1. non-crystalline SrTiO3, reaction Ti-O + HCl → Ti-Cl + H-O of one molecule with one Ti-O bond, attack on Ti in one TiO5 unit, breaking a representative 2.12 Å bond to O with 2 Ti and 2 Sr neighbors at 97°, 100° and 134° to that bond: PBE0-D3(BJ) on r2SCAN+rVV10 geometries (remark: the same calculation in r2SCAN+rVV10 missed its lab check on reaction energies; a learned potential made the glass; other bonds change too; the search is unsure in glasses with a metal; the molecule falls apart with no barrier) ΔE_r with respect to the isolated gas molecule and the empty glass host (exothermic if < 0) -0.36 eV
2. CW (P-6m2, hexagonal), WC-type crystal, [2-1-10] compressive loading, cell otherwise free to relax: r²SCAN [0001] lateral strain at a longitudinal compressive strain of 12% 1.8 %, [0001] lateral strain at a longitudinal compressive strain of 14% 2.3 %, [0001] lateral strain at a longitudinal compressive strain of 16% 2.8 %, [0001] lateral strain at a longitudinal compressive strain of 18% 3.7 %, [0001] lateral strain at a longitudinal compressive strain of 20% 5.6 %
3. amorphous oxide with a metal composition of In:Ga:Zn = 1:3:2, Ga atom (bonded to 5 O; 3.58 Å from the defect) at an O vacancy holding one H (charge -1; as H on metal; the missing O was bonded to 2 Ga and 2 Zn; nearest metals Ga at 1.8 Å, Zn at 2.2 Å, Ga at 2.4 Å, Zn at 3.3 Å and Ga at 3.6 Å): HSE06 on r2SCAN geometries (remark: such values missed their lab check; a learned potential made the glass; metals trap two of the electrons, and in HSE06 such forms are almost never as stable as charge +1) C_Q (e²qQ/h) of ⁷¹Ga -14.1 MHz
4. amorphous HfO2 on monolayer MoS2, O atom (bonded to 2 Hf at 1.91 to 1.97 Å with an angle of 122°; 2.3 Å from the defect's centre; 1.2 Å into the amorphous HfO2 from the interface) at an O vacancy (charge +2; 3.1 Å into the amorphous HfO2 from the interface) in a stack: HSE06 on HSE06+D3(BJ) geometries (remark: one small model of the interface) oxygen partial atomic charge (IAO scheme, ground state) -0.72 e
5. amorphous oxide with a metal composition of In:Ga:Zn = 1:3:6, O atom (bonded to 4 Zn; 3.53 Å from the defect) at interstitial H (charge -1; as a hydroxyl; nearest metals Zn at 2.5 Å, Zn at 2.6 Å, In at 2.7 Å, In at 2.8 Å and In at 3.1 Å): r²SCAN (remark: such values missed their lab check; a learned potential made the glass; metals trap two of the electrons, and in HSE06 such forms are almost never as stable as charge +1) nuclear quadrupole coupling constant C_Q of ¹⁷O -3.24 MHz, quadrupole asymmetry parameter η 0.56
6. nickel diffusion along the CSL heterointerface of Rh(111) and Al-terminated α-phase Al2O3(0001), periodic interface cell with 3:1 surface cells, 30° between the lattices, Al2O3 strain -2.2% × -2.2%: PBEsol (remark: the same calculation in r2SCAN missed its lab check; an idealized interface; the cell's two interfaces act on each other across the thin layer) segregation energy relative to the most stable site in bulk Rh (negative = favourable) -0.17 eV
7. ZnO(0001) (wurtzite, hydroxylated, 5.6 bridging OH/nm²), C atom (in C2H3O2; bonded to 3 H and C) of the adsorbed product of the step OH* + AcOH → OAc* + H2O, surface coverage 0.92 nm⁻²: r2SCAN on r2SCAN+rVV10 geometries (remark: the slab has an unscreened polarization field; the product may have lower forms) ground-state partial charge on C from Bader analysis -0.01 e, Bader atomic charge q(C) in the core-hole final state, hole charge counted -1.09 e, Bader electron gain ΔN of the adsorbate in response to core ionization (overestimates the transferred charge) 0.14
8. baddeleyite (O2Zr), indium replacing zirconium (InZr), charge 0, spin 1/2, about C1 symmetry, nucleus: O with 2 Zr at 2.04 to 2.11 Å and 1 In at 2.10 Å, 2.72 Å from the atom with the most spin: HSE06 (remark: a lower, rearranged state exists) ¹⁷O isotropic hyperfine coupling constant -6.09 MHz, electron–nuclear dipolar coupling constant T for ¹⁷O (A∥ = A_iso + 2T) -5.23 MHz, nuclear quadrupole coupling constant of ¹⁷O -2.51 MHz, η 0.67, spin density integrated over the atom's Voronoi cell 0.029 electrons, N_s↑ − N_s↓ in the atom's PAW sphere 0.001 electrons
9. V_Si near the fully strained Si0.5Ge0.5/Si(001) heterointerface, 2.0 Å into the Si from interface 1, at a site bonded to 4 Si, Fermi level at the VBM of Si0.5Ge0.5, against Si: HISS (remark: one site in one model; a nearby site is lower; a lower state of another sort isn't counted; not checked against measurements) formation energy, charge state +2 5.18 eV, formation energy, charge state +1 4.85 eV, formation energy, charge state 0 4.68 eV, formation energy, charge state -1 5.08 eV
10. amorphous In-Ga-Zn oxide (In:Ga:Zn = 1:4:1), Ga atom (bonded to 4 O; 3.68 Å from the defect) at interstitial H (charge -1; as H on metal; nearest metals Ga at 1.6 Å, Zn at 2.4 Å, Ga at 2.8 Å, Zn at 2.9 Å and Ga at 3.0 Å): r²SCAN (remark: not checked against measurements; a learned potential made the glass; usually not the lowest form at this charge; without the cell's charged background, about 0.2 eV higher per unit of positive charge; with the core hole its sign may differ) Ga 1s binding energy shift without final-state effects, relative to the Ga average in the defect-free film -0.63 eV, initial-state Ga 1s core-level shift (CLS) from the same atom's binding energy in the pristine structure -0.06 eV
11. Ag adatom on monolayer WSe2, biaxial tensile strain ε = 3%, single-adatom limit: rev-vdW-DF2 (remark: the same calculation in r2SCAN+rVV10 missed its lab check on barriers) lowest hopping diffusion barrier 0.062 eV
12. Ge(111), with one H on each top Ge atom, after adsorbing 3.2 H per nm², 1.25 nm² cell: HSE06//r2SCAN+rVV10 (remark: a rebuilt layer, which a real surface needn't reach; r2SCAN+rVV10 missed its lab check on level shifts) valence band maximum of the slab's upper half relative to vacuum -4.72 eV, local LUMO energy in the slab's upper half (vacuum level as zero) -3.44 eV
13. C absorbed interstitially beneath the Si-terminated (021) surface of C49 TiSi2, axes a < c < b, 1.2 C atoms/nm², most stable site up to 2.37 Å deep: r2SCAN+rVV10 on rescaled rev-vdW-DF2 geometries (remark: the same calculation in rev-vdW-DF2 missed its lab check on pure metals; the real surface would probably be partly covered by its own adatoms) energy change on absorbing C from CH4(g) and releasing 2 H2(g) (negative if energetically favourable) 2.44 eV, energy relative to the adsorbed state C* 1.05 eV
14. otherwise H-covered 4H-SiC(11-20), reaction SiH2Cl* + H* → SiH2* + HCl(g) (elimination from an adsorbed fragment; the group's Cl leaves with the other site's H) at two bonded surface atoms (Si-SiH2Cl and C-H), 1.07 nm² cell: r2SCAN+rVV10 (remark: not checked against measurements; the reference surface relaxed to a lower form) ΔE_rxn (to separated products) 3.07 eV, ΔE to the adsorbed products (before desorption) 2.86 eV, desorption energy of the gas-phase product 0.21 eV
15. amorphous Ga2O3, Ga atom (bonded to 6 O at 1.90 to 2.18 Å), defect-free, quenched sample 8: LAK on r2SCAN geometries (remark: such values missed their lab check; a learned potential made the glass) C_Q (e²qQ/h) of ⁷¹Ga 18.0 MHz
16. reaction ZrCp2* → Zr(cyclo[CCHCHCHCH])(Cp)* + H* on Al-terminated D023-ZrAl3(110): r2SCAN+rVV10//rev-vdW-DF2 (remark: this method puts whole depositions too far uphill; an adsorbate's ring lies on the surface, and has nearly left its metal) reaction energy at infinite separation of the adsorbed species -0.37 eV
17. monoclinic HfO2, iridium replacing hafnium (IrHf): DD-RSH-CAM distance between Ir and its nearest neighbor O in the -5 charge state 1.92 Å, Ir dopant offset from the lattice site at q = -5 1.42 Å
18. Ca impurity at the Sigma 3 (111) symmetric tilt boundary about [1-10] in bcc Mo, 0.69 nm² per solute atom: r²SCAN (remark: this method missed its lab check) lowest segregation energy, referenced to a substitutional site in bulk Mo (negative values favour segregation) -1.29 eV
19. Si on Sn's site in free-standing monolayer SnS (puckered): dielectric-dependent range-separated hybrid r2SCAN (remark: the defect holds the carrier little better than the perfect sheet does; the same atoms are lower as another defect; an unsure charge correction; a charge is only barely stable; such values missed their lab check) E(0/2-) - E_VBM 2.74 eV, E_CBM - E(0/2-) 0.35 eV, (0/-2) transition level referenced to vacuum -2.94 eV
20. reaction Si3H8* → SiH3SiH2* + SiH3* on Si-terminated tetragonal MoSi2(112) precovered with 3.6 (Cp) per nm², surface cell area 1.65 nm²: RPBE//rev-vdW-DF2 (remark: the layer rearranges into a higher form than its reference, and a lower one may exist; the barrier may be too high, as the path starts above the reactants' lowest state; the search may have missed a lower arrangement of the layer) reverse activation energy relative to the separately adsorbed products 1.36 eV
21. NV2 (P-31m, trigonal), fluorine in an interstitial position (F_i), at 1 bar F2, assuming no compound formation: PBEsol on rescaled r2SCAN geometries (remark: not checked against measurements) log10 of the equilibrium concentration of dissolved F in atoms per host atom at 100 °C -4.4, log10 of the equilibrium concentration of dissolved F in atoms per host atom at 400 °C -4.7, log10 of the equilibrium concentration of dissolved F in atoms per host atom at 800 °C -4.7
22. amorphous Ga-Zn-O with Ga:Zn = 5:1, Zn atom (neighbours O at 1.92, 1.92 and 1.96 Å; H at 1.62 Å; nearest metal Ga at 2.85 Å; 1.62 Å from the defect) at interstitial H (charge -1; as H on metal; nearest metals Zn at 1.6 Å, Ga at 1.8 Å, Ga at 2.7 Å, Ga at 2.8 Å and Ga at 2.8 Å): LAK ΔSCF on r2SCAN geometries (remark: not checked against measurements; a learned potential made the glass; usually not the lowest form at this charge; without the cell's charged background, about 0.2 eV higher per unit of positive charge) Zn 2p BE shift vs. mean Zn BE of the defect-free film 0.06 eV
23. adsorbate-free GaN(10-10), reaction H2S → SH* + H* (dissociative adsorption), 0.99 nm² surface cell: RPBE//r2SCAN+rVV10 (remark: not checked against measurements) reaction energy relative to the separated reactants -2.19 eV
24. interstitial O near the interface of SiO2 on 4H-SiC(11-20), 7.4 Å into the 4H-SiC from interface 2, bonded to 1 C + 2 Si at charge +2, bonded to 4 Si at charge -2: TASK (remark: one site in one model; a metastable level in HSE06; its depth differs with its charge; the same calculation in HSE06 missed its lab check) Fermi level above the 4H-SiC VBM at which charge states -1 and -2 have equal formation energy 1.01 eV
25. amorphous In-Ga-Zn oxide (In:Ga:Zn = 2:1:2), In atom (neighbours O at 2.09, 2.18, 2.20, 2.22 and 2.33 Å; H at 1.81 Å; nearest metal Zn at 2.89 Å; 1.81 Å from the defect) at an O vacancy holding one H (charge +1; as H on metal; the missing O was bonded to 2 In and 1 Ga; nearest metals In at 2.0 Å, Ga at 2.0 Å, In at 2.1 Å, Ga at 3.2 Å and Zn at 3.6 Å): r²SCAN (remark: such values missed their lab check, which had only other elements; a learned potential made the glass; includes a lasting rearrangement of the glass) C_Q (e²qQ/h) of ¹¹⁵In 243 MHz, quadrupole asymmetry parameter η 0.34
26. reaction AlCl3* → AlCl2* + Cl* on Al-terminated θ-CuAl2(001) precovered with 2.2 hfac per nm², 1.83 nm² cell, hfac: hexafluoroacetylacetonate: RPBE//rev-vdW-DF2 (remark: the surface itself rearranges; counts from the reactant's rearranged layer; the search may have missed a lower arrangement of the layer) E_a,app (from the gas-phase reactant) 0.89 eV
27. (101)-oriented α-cristobalite SiO2 with a single-silanol surface concentration of 4.9 × 10¹⁴ cm⁻², surface O atom (bonded to Si, and to Ru of the adsorbate; 0.4 Å below the adsorbate-free surface's top heavy atom) beside the adsorbed product of the step O-Ru(EtCp)* + H2O + H2O → O-Ru(OH)* + EtCpH + H2O (earlier: Ru(EtCp)(dmpd) binds at O-H and loses dmpd as Hdmpd; dmpd = 2,4-dimethylpentadienyl), surface coverage 0.61 nm⁻²: r2SCAN on r2SCAN+rVV10 geometries (remark: the product may have lower forms) ground-state partial charge on O from Bader analysis -1.38 e, Bader atomic charge q(O) in the core-hole final state, hole charge counted -0.82 e, local spin magnetic moment on O in the ground state 0.14 μB, spin moment on the oxygen atom in the core-hole final state 0.04 μB
28. bare Al(111), ordered monolayer of the phosphonic acid C12H27O3P (R-PO(OH)2 → RPO3H* + ½ H2, R = dodecyl), 4.84 molecules per nm², 1 per cell: r2SCAN+rVV10 on rev-vdW-DF2 geometries (remark: not checked against measurements) work function of the unfunctionalized surface 4.21 eV
29. β-phase Si3N4(0001) at coverages of 6.0 NH2 nm⁻² and 6.0 NH nm⁻², reaction Si-N-H* + AlMe3 → Si-N-AlMe2* + CH4 (next cycle's ligand exchange; following N-H* + SiCl4 → N-SiCl3* + HCl and then N-SiCl3* + NH3 → N-SiCl2(NH2)* + HCl and then N-SiCl2(NH2)* + NH3 → N-SiCl(NH2)2* + HCl and then N-SiCl(NH2)2* + NH3 → N-Si(NH2)3* + HCl; the grafted Si is bonded to one NH of the surface), 1.50 nm² supercell: RPBE//r2SCAN+rVV10 (remark: not checked against measurements) energy of adsorption of the unreacted species (exothermic taken as negative) -0.56 eV, energy of reaction ΔE_r (reactants and products both separated) -1.05 eV, reaction energy from separated reactants to separated products at the most favorable site found -1.53 eV, E(adsorbed products before desorption) − E(separated reactants) -0.98 eV, desorption energy of the gas-phase product -0.07 eV
30. gaseous CoFCl2, name: dichlorofluorocobalt: binary-encounter-Bethe (BEB) theory on G0W0 levels//ωB97X-D3(BJ) (remark: not checked against measurements) σ_ion (total, electron impact, 15 eV) 0.860 Å², σ_ion (total, electron impact, 20 eV) 3.06 Å², σ_ion (total, electron impact, 30 eV) 6.27 Å², σ_ion (total, electron impact, 50 eV) 9.28 Å², σ_ion (total, electron impact, 70 eV) 10.2 Å², σ_ion (total, electron impact, 100 eV) 10.3 Å²
31. reaction Co(CO)(NO)(py)(g) + e⁻ → Co(CO)(NO)⁻(g) + C5H5N(g), py: pyridine: B2GP-PLYP-D3(BJ)//ωB97X-D3(BJ) (remark: not checked against measurements) thermodynamic threshold energy at 0 K -0.52 eV
32. gaseous GeMe3(CH2Ph), name: (benzyl)trimethylgermane: binary-encounter-Bethe (BEB) theory on G0W0 levels//ωB97X-D3(BJ) (remark: this method missed its lab check) σ_max (total electron-impact ionization) 30.8 Å²